Simulation summary

SrAl2Ge2 (Fmmm) was studied in r2SCAN meta-GGA (remark: doubtful: it relaxed to a cell whose proportions differ from the given one's by over 8%), where its density of states within about 0.4 eV of the Fermi energy equals 0.164 states/eV per atom.
Within BEEF-vdW, a neutral Cu vacancy in MgPtCu4 (F-43m) (24-atom cell) is found to have a density of states within about 0.4 eV of the Fermi energy of 0.354 states/eV per atom.